the reaction SOCl2(g) + e⁻ → SOCl⁺(g) + Cl⁻(g) + e⁻ was studied in PBE0-D3(BJ)//ωB97X-D3(BJ) (remark: not checked against measurements), where its E_th (thermochemical, 0 K) equals 8.33 eV. Within ωB97M-V//ωB97X-D3(BJ), Cl⁻ formation by electron impact on gas-phase SnCl3(NiPr2) (ion-pair channel, with SnCl2(NiPr2)⁺ left as a weakly bound complex) (remark: not checked against measurements) is found to have an E_th (thermochemical, 0 K) of 5.38 eV.